First-principles data

GeH3Cl (Cmc21) by r²SCAN+rVV10 → average volume per atom 15.6 Å³/atom
Pb2Ni5O12 (P2/m) by HSE06 → calculated bandgap energy 1.41 eV